Relaxed structures from a DFT study of an adlayer of acac on Al-terminated Ni2Al3(10-11)

They can include metastable forms and reference structures, such as a clean host or a free molecule. Learned potentials proposed many of the starting structures, and made any amorphous part.

A slab (Al96C35H49Ni48O14), relaxed in rev-vdW-DF2 with the first 80 atoms held:
242
Lattice="14.4624 0 0 -5.5086 13.3723 0 0 0 27.5" pbc="T T F"
Al 3.022 0.398 6
Al 11.372 2.069 6
Al 5.26 3.741 6
Al -0.852 5.412 6
Al 7.498 7.084 6
Al 1.386 8.755 6
Al 9.737 10.427 6
Al 3.625 12.099 6
Al 5.679 1.039 6.108
Al 8.526 1.554 6.054
Al -0.432 2.711 6.108
Al 2.414 3.226 6.054
Al 7.918 4.382 6.108
Al 10.764 4.897 6.054
Al 1.806 6.054 6.108
Al 4.652 6.569 6.054
Al 10.156 7.725 6.108
Al -1.46 8.24 6.054
Al 4.044 9.397 6.108
Al 6.891 9.912 6.054
Al -2.068 11.068 6.108
Al 0.779 11.583 6.054
Al 6.283 12.74 6.108
Al -5.333 13.255 6.054
Ni 1.365 1.507 7.418
Ni 9.716 3.178 7.418
Ni 3.604 4.85 7.418
Ni -2.508 6.521 7.418
Ni 5.842 8.193 7.418
Ni -0.27 9.864 7.418
Ni 8.081 11.536 7.418
Ni 1.969 13.207 7.418
Ni 10.133 0.478 7.528
Ni 4.022 2.149 7.528
Ni 12.372 3.821 7.528
Ni 6.26 5.492 7.528
Ni 0.148 7.164 7.528
Ni 8.498 8.835 7.528
Ni 2.386 10.507 7.528
Ni -3.725 12.178 7.528
Al 5.819 0.945 8.839
Al -0.292 2.617 8.839
Al 8.058 4.288 8.839
Al 1.946 5.96 8.839
Al 10.296 7.631 8.839
Al 4.184 9.303 8.839
Al -1.928 10.974 8.839
Al 6.423 12.646 8.839
Al 2.973 0.43 8.892
Al 8.477 1.587 8.946
Al 11.324 2.102 8.892
Al 2.365 3.258 8.946
Al 5.212 3.773 8.892
Al 10.716 4.929 8.946
Al -0.9 5.445 8.892
Al 4.604 6.601 8.946
Al 7.45 7.116 8.892
Al -1.508 8.273 8.946
Al 1.338 8.788 8.892
Al 6.843 9.944 8.946
Al 9.689 10.459 8.892
Al 0.73 11.616 8.946
Al 3.577 12.131 8.892
Al -5.381 13.287 8.946
Ni 10.275 0.383 10.257
Ni 4.163 2.054 10.257
Ni 12.514 3.726 10.257
Ni 6.402 5.397 10.257
Ni 0.29 7.069 10.257
Ni 8.64 8.74 10.257
Ni 2.529 10.412 10.257
Ni -3.583 12.083 10.257
Ni 12.932 1.025 10.366
Ni 6.82 2.696 10.366
Ni 0.708 4.368 10.366
Ni 9.058 6.04 10.366
Ni 2.946 7.711 10.366
Ni -3.166 9.383 10.366
Ni 5.185 11.054 10.366
Ni -0.927 12.726 10.366
Al 5.764 0.99 11.745
Al 8.641 1.511 11.691
Al -0.31 2.62 11.705
Al 2.494 3.155 11.683
Al 5.138 3.805 11.712
Al 8.062 4.304 11.718
Al 10.858 4.83 11.702
Al -0.983 5.471 11.735
Al 1.916 5.988 11.72
Al 4.747 6.51 11.702
Al 7.403 7.156 11.742
Al -1.359 8.193 11.674
Al 4.151 9.318 11.739
Al 6.967 9.865 11.678
Al 9.605 10.491 11.747
Al -1.942 11.01 11.743
Al 0.87 11.539 11.699
Al 3.495 12.167 11.723
Al 6.382 12.663 11.712
Al -5.245 13.196 11.672
Al 2.953 0.465 11.798
Al 11.302 2.154 11.791
Al 10.198 7.655 11.761
Al 1.318 8.845 11.761
Ni -3.069 9.308 12.974
Ni 7.002 2.63 13.111
Ni 0.846 4.306 13.148
Ni 13.036 0.906 13.161
Ni 1.294 1.478 13.245
Ni 3.513 4.928 13.238
Ni 9.247 5.884 13.198
Ni -2.645 6.625 13.223
Ni 3.093 7.572 13.199
Ni -0.298 9.916 13.207
Ni 5.32 10.964 13.183
Ni 8.002 11.654 13.212
Ni -0.748 12.624 13.215
Ni 1.842 13.336 13.221
Ni 9.673 3.23 13.29
Ni 5.791 8.232 13.28
Al 5.36 3.946 14.299
Al 3.679 12.326 14.337
Al -0.375 2.643 14.382
Al -0.744 5.709 14.351
Al 7.421 6.954 14.384
Al 1.176 8.5 14.432
Al 9.928 10.784 14.374
Al 2.831 0.005 14.488
Al 11.185 1.867 14.491
Al 2.466 3.126 14.49
Al 7.977 4.34 14.547
Al 4.101 9.328 14.478
Al 7.109 9.882 14.491
Al 5.686 1.025 14.618
Al -1.504 8.258 14.565
Al -1.963 10.825 14.637
Al 6.319 12.651 14.594
Al 8.517 1.529 14.678
Al 10.948 4.803 14.716
Al 1.906 5.949 14.653
Al 4.742 6.518 14.732
Al 10.204 7.674 14.681
Al 0.913 11.517 14.665
Al -5.364 13.267 14.734
O 4.892 2.539 15.375
O -1.728 4.655 15.496
O 2.618 11.341 15.496
O 8.529 7.81 15.585
O -2.227 9.392 15.919
C -1.304 3.337 16.001
C 3.58 2.456 16.06
C 8.334 9.215 16.058
C 3.039 10.03 16.05
C 9.757 9.838 16.157
C 11.859 2.538 16.349
O 7.834 4.497 16.335
C -3.583 8.803 16.257
O 0.17 10.981 16.325
O 5.58 0.283 16.362
C 3.326 0.981 16.375
C 1.775 9.241 16.391
O 6.352 12.482 16.409
O 8.153 1.636 16.486
O 1.682 5.849 16.476
O 10.523 4.463 16.578
O 4.559 6.702 16.566
O -5.354 13.338 16.582
C 4.415 0.242 16.918
H 2.388 0.863 16.924
H 12.176 1.671 16.943
C 0.635 9.917 16.895
H 0.495 4.006 17.001
H 2.039 8.364 16.991
H 9.767 10.568 16.996
C 11.034 3.428 17.127
H 3.932 4.317 17.107
H 4.762 10.798 17.118
C -0.433 3.469 17.234
C 3.703 3.268 17.339
H 6.576 8.797 17.255
C 3.826 10.262 17.325
C 7.581 9.231 17.373
H 4.259 13.305 17.541
H -0.164 2.458 17.579
C 7.847 4.353 17.607
H -2.627 7.4 17.633
C 11.034 8.161 17.622
C 6.346 12.889 17.634
C 7.701 1.859 17.674
C 1.782 6.186 17.721
H 7.456 10.276 17.697
C 4.253 6.691 17.823
H -0.467 8.342 17.819
H 4.084 9.293 17.779
C 8.809 13.241 17.84
H 2.755 3.248 17.901
H 7.947 6.467 17.921
H 10.097 7.656 17.897
H -1.982 11.931 17.89
H 4.511 2.874 17.985
H -0.363 6.174 17.983
H 1.936 13.114 17.989
H -0.948 3.983 18.062
C -0.137 9.362 18.051
H 3.226 10.833 18.06
C -1.255 12.727 18.116
C 7.564 3.133 18.241
H 8.121 8.696 18.179
H -1.026 9.96 18.262
C 5.022 13.096 18.303
C 8.287 5.544 18.401
H 9.387 5.565 18.362
C 2.965 6.565 18.352
H -3.208 8.913 18.407
H -0.305 12.258 18.383
C 7.518 13.12 18.355
H 6.181 7.397 18.498
C 7.435 0.671 18.568
C 10.896 3.285 18.617
C 0.551 6.096 18.586
H 1.567 0.868 18.714
H -3.843 12.47 18.661
C 5.368 6.744 18.823
C -4.526 13.313 18.831
H 9.864 3.023 18.898
H 5.775 5.725 18.929
H 0.513 9.309 18.941
H 4.708 12.2 18.859
H 10.581 0.553 19.019
H 11.587 2.526 19.002
H -1.647 13.308 18.965
H 6.461 0.784 19.064
H 11.127 4.254 19.088
H 0.524 5.127 19.11
H 7.371 3.165 19.316
H 8.195 0.617 19.364
H 2.887 6.71 19.43
H 0.562 6.88 19.354
H 7.406 13.255 19.433
H 7.971 5.503 19.451
H 5.008 7.066 19.809
H -4.899 13.256 19.861

A slab (Al96C35H49Ni48O14), relaxed in rev-vdW-DF2 with the first 80 atoms held:
242
Lattice="14.4624 0 0 -5.5086 13.3723 0 0 0 27.5" pbc="T T F"
Al 3.022 0.398 6
Al 11.372 2.069 6
Al 5.26 3.741 6
Al -0.852 5.412 6
Al 7.498 7.084 6
Al 1.386 8.755 6
Al 9.737 10.427 6
Al 3.625 12.099 6
Al 5.679 1.039 6.108
Al 8.526 1.554 6.054
Al -0.432 2.711 6.108
Al 2.414 3.226 6.054
Al 7.918 4.382 6.108
Al 10.764 4.897 6.054
Al 1.806 6.054 6.108
Al 4.652 6.569 6.054
Al 10.156 7.725 6.108
Al -1.46 8.24 6.054
Al 4.044 9.397 6.108
Al 6.891 9.912 6.054
Al -2.068 11.068 6.108
Al 0.779 11.583 6.054
Al 6.283 12.74 6.108
Al -5.333 13.255 6.054
Ni 1.365 1.507 7.418
Ni 9.716 3.178 7.418
Ni 3.604 4.85 7.418
Ni -2.508 6.521 7.418
Ni 5.842 8.193 7.418
Ni -0.27 9.864 7.418
Ni 8.081 11.536 7.418
Ni 1.969 13.207 7.418
Ni 10.133 0.478 7.528
Ni 4.022 2.149 7.528
Ni 12.372 3.821 7.528
Ni 6.26 5.492 7.528
Ni 0.148 7.164 7.528
Ni 8.498 8.835 7.528
Ni 2.386 10.507 7.528
Ni -3.725 12.178 7.528
Al 5.819 0.945 8.839
Al -0.292 2.617 8.839
Al 8.058 4.288 8.839
Al 1.946 5.96 8.839
Al 10.296 7.631 8.839
Al 4.184 9.303 8.839
Al -1.928 10.974 8.839
Al 6.423 12.646 8.839
Al 2.973 0.43 8.892
Al 8.477 1.587 8.946
Al 11.324 2.102 8.892
Al 2.365 3.258 8.946
Al 5.212 3.773 8.892
Al 10.716 4.929 8.946
Al -0.9 5.445 8.892
Al 4.604 6.601 8.946
Al 7.45 7.116 8.892
Al -1.508 8.273 8.946
Al 1.338 8.788 8.892
Al 6.843 9.944 8.946
Al 9.689 10.459 8.892
Al 0.73 11.616 8.946
Al 3.577 12.131 8.892
Al -5.381 13.287 8.946
Ni 10.275 0.383 10.257
Ni 4.163 2.054 10.257
Ni 12.514 3.726 10.257
Ni 6.402 5.397 10.257
Ni 0.29 7.069 10.257
Ni 8.64 8.74 10.257
Ni 2.529 10.412 10.257
Ni -3.583 12.083 10.257
Ni 12.932 1.025 10.366
Ni 6.82 2.696 10.366
Ni 0.708 4.368 10.366
Ni 9.058 6.04 10.366
Ni 2.946 7.711 10.366
Ni -3.166 9.383 10.366
Ni 5.185 11.054 10.366
Ni -0.927 12.726 10.366
Al 5.769 0.979 11.741
Al 8.648 1.498 11.7
Al -0.32 2.626 11.722
Al 2.487 3.159 11.687
Al 5.136 3.805 11.707
Al 8.07 4.29 11.699
Al 10.859 4.826 11.692
Al -0.98 5.475 11.734
Al 1.91 5.985 11.729
Al 4.75 6.507 11.7
Al 10.202 7.661 11.747
Al -1.356 8.198 11.669
Al 4.163 9.31 11.736
Al 6.968 9.864 11.678
Al -1.94 11.011 11.74
Al 0.875 11.543 11.703
Al 3.499 12.162 11.737
Al 6.378 12.668 11.727
Al -5.249 13.204 11.679
Al 2.946 0.472 11.791
Al 11.307 2.151 11.798
Al 7.41 7.151 11.755
Al 1.325 8.845 11.764
Al 9.603 10.497 11.755
Ni -3.069 9.316 12.971
Ni 6.995 2.618 13.074
Ni 13.028 0.913 13.183
Ni 1.28 1.494 13.247
Ni 0.842 4.303 13.172
Ni 3.515 4.931 13.248
Ni 9.251 5.891 13.178
Ni -2.642 6.638 13.195
Ni 3.091 7.561 13.198
Ni -0.294 9.911 13.207
Ni 5.334 10.96 13.191
Ni 7.999 11.667 13.23
Ni -0.75 12.615 13.209
Ni 1.854 13.354 13.244
Ni 9.664 3.21 13.254
Ni 5.805 8.217 13.282
Al 5.358 3.937 14.285
Al -0.746 5.718 14.349
Al -0.406 2.651 14.425
Al 7.426 6.927 14.412
Al 1.173 8.477 14.431
Al 9.935 10.805 14.388
Al 3.691 12.334 14.352
Al 2.826 0.003 14.466
Al 11.133 1.847 14.508
Al 2.464 3.127 14.494
Al 7.961 4.341 14.485
Al 4.103 9.319 14.452
Al 7.122 9.872 14.489
Al 5.667 0.999 14.618
Al 10.209 7.697 14.646
Al -1.508 8.256 14.561
Al -1.954 10.821 14.641
Al 6.324 12.652 14.649
Al 10.911 4.831 14.668
Al 1.914 5.938 14.69
Al 4.747 6.53 14.74
Al 0.916 11.511 14.665
Al -5.357 13.29 14.748
Al 8.456 1.568 14.828
O 4.913 2.533 15.378
O -1.804 4.667 15.431
O 2.614 11.307 15.465
O 8.548 7.806 15.579
O -2.215 9.384 15.923
C 13.058 3.369 16.013
C 3.038 10.002 16.018
C 3.592 2.459 16.051
O 7.968 3.332 16.069
C 8.356 9.213 16.05
C -3.57 8.79 16.241
C 9.778 9.833 16.16
C 3.314 0.989 16.343
O 0.176 10.95 16.322
O 5.549 0.247 16.372
C 11.744 2.634 16.4
C 1.786 9.215 16.39
O 10.388 4.581 16.497
O 1.863 5.83 16.526
O 6.46 12.475 16.47
O 0.248 0.136 16.592
O 8.362 0.794 16.595
O 4.746 6.802 16.589
H 2.357 0.866 16.849
C 4.367 0.212 16.893
C 0.641 9.882 16.887
H 12.003 1.776 17.037
H 0.368 4.108 17.006
H 2.055 8.337 16.987
H 9.791 10.547 17.013
H 4.787 10.778 17.022
C 10.835 3.524 17.074
H 3.996 4.301 17.117
H 6.445 5.264 17.103
H 6.587 8.826 17.233
C 3.713 3.262 17.336
C 7.518 3.45 17.296
C -0.582 3.616 17.256
C 3.868 10.228 17.263
C 7.605 9.219 17.361
H -2.604 7.358 17.574
C 11.033 8.092 17.58
C 7.737 1.045 17.701
H -0.355 2.654 17.739
H 8.109 5.458 17.659
H 4.154 9.253 17.678
H 7.526 10.258 17.721
C 6.489 12.831 17.71
C -0.06 0.157 17.85
C 7.213 4.82 17.761
C 1.985 6.157 17.773
C 4.432 6.826 17.848
H 10.108 7.537 17.807
H -0.387 8.265 17.834
H 4.374 12.945 17.807
H 2.747 3.292 17.867
H -2.224 12.008 17.865
H 4.474 2.826 18.011
H -1.129 4.243 17.983
C -0.134 9.314 18.037
H 3.303 10.772 18.04
C 7.335 2.331 18.087
H -0.148 6.19 18.1
H 8.126 8.63 18.141
H 1.857 12.347 18.077
C -1.372 12.678 18.066
H -1.066 9.86 18.201
H -0.491 12.072 18.276
C 3.167 6.575 18.385
H -3.252 8.811 18.406
C 7.638 13.249 18.381
H 1.55 1.447 18.534
C 10.455 3.292 18.505
H 6.497 7.121 18.451
C 5.214 12.794 18.492
H 10.052 2.279 18.641
C 1.975 13.277 18.646
C 0.777 6.03 18.667
C 1.006 0.543 18.844
H 6.863 4.822 18.799
H 9.728 4.03 18.861
C 5.49 7.212 18.858
H 0.491 9.331 18.947
H -3.769 13.104 18.939
H -1.627 13.287 18.949
H 5.082 11.822 18.993
H 6.896 2.464 19.075
H 11.371 3.359 19.118
H 0.725 5.02 19.104
H 6.58 0.097 19.237
H 5.355 8.26 19.178
H 10.725 0.197 19.271
H 2.809 13.155 19.354
H 13.029 0.047 19.451
H 0.832 6.748 19.495
H 3.092 6.732 19.463
H 0.566 0.718 19.834
H 5.401 6.587 19.758

A slab (Al96C40H56Ni48O16), relaxed in rev-vdW-DF2 with the first 80 atoms held:
256
Lattice="14.4624 0 0 -5.5086 13.3723 0 0 0 27.5" pbc="T T F"
Al 3.022 0.398 6
Al 11.372 2.069 6
Al 5.26 3.741 6
Al -0.852 5.412 6
Al 7.498 7.084 6
Al 1.386 8.755 6
Al 9.737 10.427 6
Al 3.625 12.099 6
Al 5.679 1.039 6.108
Al 8.526 1.554 6.054
Al -0.432 2.711 6.108
Al 2.414 3.226 6.054
Al 7.918 4.382 6.108
Al 10.764 4.897 6.054
Al 1.806 6.054 6.108
Al 4.652 6.569 6.054
Al 10.156 7.725 6.108
Al -1.46 8.24 6.054
Al 4.044 9.397 6.108
Al 6.891 9.912 6.054
Al -2.068 11.068 6.108
Al 0.779 11.583 6.054
Al 6.283 12.74 6.108
Al -5.333 13.255 6.054
Ni 1.365 1.507 7.418
Ni 9.716 3.178 7.418
Ni 3.604 4.85 7.418
Ni -2.508 6.521 7.418
Ni 5.842 8.193 7.418
Ni -0.27 9.864 7.418
Ni 8.081 11.536 7.418
Ni 1.969 13.207 7.418
Ni 10.133 0.478 7.528
Ni 4.022 2.149 7.528
Ni 12.372 3.821 7.528
Ni 6.26 5.492 7.528
Ni 0.148 7.164 7.528
Ni 8.498 8.835 7.528
Ni 2.386 10.507 7.528
Ni -3.725 12.178 7.528
Al 5.819 0.945 8.839
Al -0.292 2.617 8.839
Al 8.058 4.288 8.839
Al 1.946 5.96 8.839
Al 10.296 7.631 8.839
Al 4.184 9.303 8.839
Al -1.928 10.974 8.839
Al 6.423 12.646 8.839
Al 2.973 0.43 8.892
Al 8.477 1.587 8.946
Al 11.324 2.102 8.892
Al 2.365 3.258 8.946
Al 5.212 3.773 8.892
Al 10.716 4.929 8.946
Al -0.9 5.445 8.892
Al 4.604 6.601 8.946
Al 7.45 7.116 8.892
Al -1.508 8.273 8.946
Al 1.338 8.788 8.892
Al 6.843 9.944 8.946
Al 9.689 10.459 8.892
Al 0.73 11.616 8.946
Al 3.577 12.131 8.892
Al -5.381 13.287 8.946
Ni 10.275 0.383 10.257
Ni 4.163 2.054 10.257
Ni 12.514 3.726 10.257
Ni 6.402 5.397 10.257
Ni 0.29 7.069 10.257
Ni 8.64 8.74 10.257
Ni 2.529 10.412 10.257
Ni -3.583 12.083 10.257
Ni 12.932 1.025 10.366
Ni 6.82 2.696 10.366
Ni 0.708 4.368 10.366
Ni 9.058 6.04 10.366
Ni 2.946 7.711 10.366
Ni -3.166 9.383 10.366
Ni 5.185 11.054 10.366
Ni -0.927 12.726 10.366
Al -1.412 8.185 11.648
Al 5.807 0.98 11.728
Al 8.626 1.51 11.68
Al 2.503 3.144 11.708
Al 5.123 3.787 11.7
Al 8.026 4.323 11.716
Al 10.854 4.843 11.681
Al -0.963 5.477 11.718
Al 1.925 5.961 11.741
Al 4.746 6.479 11.721
Al 7.372 7.181 11.682
Al 10.263 7.693 11.738
Al 1.257 8.826 11.669
Al 4.127 9.311 11.737
Al 6.94 9.858 11.683
Al 9.613 10.522 11.73
Al -1.974 11.006 11.705
Al 0.889 11.539 11.685
Al 6.362 12.666 11.74
Al -5.257 13.194 11.686
Al 2.932 0.461 11.752
Al 11.283 2.163 11.755
Al -0.324 2.642 11.766
Al 3.536 12.151 11.811
Ni 9.212 6 13.103
Ni -0.752 12.625 13.111
Ni 13.059 0.906 13.163
Ni 6.98 2.639 13.189
Ni 9.657 3.287 13.184
Ni 0.922 4.255 13.162
Ni -2.626 6.557 13.245
Ni 3.093 7.532 13.167
Ni 5.688 8.241 13.226
Ni -0.387 9.915 13.162
Ni 7.929 11.558 13.198
Ni 1.305 1.524 13.257
Ni 3.543 4.941 13.337
Ni -3.024 9.332 13.278
Ni 5.291 10.958 13.269
Ni 1.947 13.272 13.262
Al 5.517 4.191 14.224
Al 1.341 8.682 14.25
Al -0.824 5.383 14.331
Al 7.342 6.979 14.278
Al 11.233 1.831 14.405
Al -1.243 8.06 14.398
Al 9.616 10.389 14.398
Al 3.015 0.337 14.455
Al 5.822 0.953 14.485
Al 3.945 9.449 14.507
Al -1.939 11.088 14.516
Al 8.646 1.663 14.613
Al -0.344 2.526 14.646
Al 8.076 4.445 14.556
Al 10.106 7.747 14.61
Al 6.991 9.732 14.587
Al 1.009 11.413 14.587
Al 3.731 12.461 14.593
Al -5.302 13.241 14.605
Al 2.635 3.154 14.657
Al 10.742 4.899 14.683
Al 1.813 5.979 14.698
Al 6.37 12.605 14.693
Al 4.619 6.699 14.994
O 2.301 10.071 14.961
O -1.21 3.923 15.441
O 3.598 1.758 15.461
O 9.527 11.793 15.764
O -2.322 12.378 15.96
O -0.098 1.11 16.103
C 11.922 4.051 16.128
O 9.127 5.02 16.111
O 4.252 8.396 16.056
C 4.895 1.459 16.216
O 2.105 3.943 16.231
C 11.359 2.613 16.3
O 10.785 7.592 16.334
O 1.584 6.63 16.441
O 6.909 9.48 16.368
O 3.236 12.678 16.405
O 8.959 2.155 16.475
H 6.547 2.852 16.478
O 6.497 12.43 16.506
H 4.948 3.614 16.613
H 0.107 9.137 16.634
H -1.333 10.11 16.642
C 0.574 11.21 16.552
O 4.656 5.844 16.715
C 5.519 2.696 16.832
H 12.068 2.061 16.944
C 10.055 2.543 17.015
C -0.292 10.097 17.029
H -1.718 5.791 17.088
C 9.526 11.771 17.11
C 4.566 0.476 17.244
C -1.746 12.773 17.161
H 6.697 5.13 17.271
C 8.78 5.509 17.302
H 9.062 9.707 17.264
H -3.692 10.068 17.288
H 4.027 10.722 17.293
C -0.007 0.82 17.417
C 12.308 4.82 17.383
C 4.026 8.593 17.359
H 2.447 9.969 17.403
C 2.422 12.665 17.419
C 2.038 3.906 17.53
C 1.272 11.865 17.535
C 10.539 7.306 17.578
C 6.71 9.596 17.643
C 1.348 6.285 17.676
C 9.795 10.429 17.658
C 6.322 12.084 17.748
H 2.2 1.77 17.807
C 3.482 9.893 17.76
H 5.58 2.614 17.933
C 7.566 4.912 17.914
C 4.485 6.256 17.948
C -5.192 12.909 17.859
H 0.077 2.867 18.049
H 7.645 3.818 17.98
H -1.386 4.284 17.962
H 11.456 5.03 18.032
C 9.513 6.455 18.005
H 6.807 7.477 17.961
H -0.337 10.017 18.129
H 5.003 0.65 18.233
C 1.539 5.013 18.217
H -2.35 8.647 18.194
H 11.243 0.703 18.259
C 2.531 2.711 18.273
H 3.626 2.687 18.258
H -0.218 7.598 18.267
C 4.15 7.561 18.27
C 6.401 10.8 18.276
H -2.323 11.006 18.314
C -0.333 1.903 18.381
C -2.094 12.065 18.442
H 13.044 2.061 18.482
C 10.012 2.925 18.465
H 9.916 4.023 18.535
H 1.402 8.283 18.467
C 7.037 8.407 18.492
C 8.247 0.148 18.605
H 9.297 0.426 18.631
H 7.65 1.077 18.551
C 0.815 7.362 18.569
C -3.007 7.882 18.623
H 0.946 11.737 18.581
H 8.116 8.402 18.707
H 5.043 4.325 18.774
H 9.783 10.411 18.756
C 6.106 13.177 18.755
H 7.387 5.322 18.915
H 3.498 10.019 18.852
H -2.961 12.535 18.927
H -5.173 12.771 18.941
H 9.156 2.495 18.995
H 10.951 2.675 18.977
C 4.655 5.293 19.095
H 9.266 6.524 19.069
H -2.373 7.088 19.055
H -1.243 12.148 19.134
H 12.564 0.054 19.251
H 2.211 2.742 19.323
H 1.379 4.906 19.291
H 3.988 7.803 19.321
H 0.061 1.669 19.381
H 6.496 8.43 19.448
H 6.244 10.734 19.355
H 10.886 8.323 19.457
H 5.403 12.861 19.537
H 2.463 13.01 19.541
H 3.692 5.132 19.601
H 0.805 7.047 19.621
H 5.346 5.719 19.84
